First-principles data

[r²SCAN] SiC3N4 [Pm, monoclinic]: static dielectric constant = 7.5
[PBEsol] Cu2ZnSiO4 [C2/m]: static dielectric constant = 10.7
[r²SCAN] RbCaH2F [P4/mmm, tetragonal], ε = +1.6% along [100], all other strain components zero: static dielectric constant = 11.1
[PBEsol] LiCuInAlTe4 [I-4, tetragonal], uniaxial strain ε = +1% along [110] (remark: doubtful): static dielectric constant = 11.3
[r2SCAN+D4] Na2LaTlI6 [R3, rhombohedral]: static dielectric constant = 8.4
[r²SCAN] BeMgZn2S4 [P-42m, tetragonal], (100) biaxial strain, ε = -1%: static dielectric constant = 7.8
[PBEsol] Be2Cd2STe3 [Pmm2, orthorhombic] (remark: doubtful): static dielectric constant = 11.3
[PBEsol] ZrRhP [F-43m, cubic]: static dielectric constant = 21.8
[PBEsol] strontium metatantalate [P-31m, trigonal]: static dielectric constant = 17.7; vs experimental value: SrTa2O6 (phase not stated): static permittivity 110
[PBEsol] BaMg2SbBi [Cm, monoclinic] (remark: doubtful): static dielectric constant = 18.0
[PBEsol] BaSrHfPtO6 [Cm]: static dielectric constant = 22.9
[r²SCAN] Cd4S3Se [Pmm2, orthorhombic]: static dielectric constant = 9.4